PET-OMat-S (machine-learned potential) gives the (010) surface of TaCo (Cmcm) (8.3 Å thick layer) an E_surf of 2.4 J m-2.